Computed values

VWIr4 (#13), superlattice with 2/2 periodicity | hybrid DFT (HSE06) | calculated energy band gap: 0.00 eV
Li2AgAuP4 (#1), superlattice with 2/2 periodicity | CAM-B3LYP (remark: doubtful: the step to a band edge, which was taken from another method's bands, may not hold here) | calculated energy band gap: 3.04 eV
CaMgSbH (#187) | CAM-B3LYP | calculated energy band gap: 4.18 eV
TaSi2 (#62) | hybrid DFT (HSE06) | calculated energy band gap: 0.00 eV; vs experiment: TaSi2 (P6222): band gap = 0 eV (a metal, no gap)
MnCo2Al4 (P4/mmm) | DFT-PBEsol (remark: not the ground state) | calculated energy band gap: 0.00 eV
BiInP2 (#160) | DFT-PBEsol | calculated energy band gap: 0.00 eV
AgLaPdPtAl2 (#13), superlattice with 2/2 periodicity | hybrid DFT (HSE06) | calculated energy band gap: 0.00 eV
Cu3Ti (Pmmn) | TM | calculated energy band gap: 0.00 eV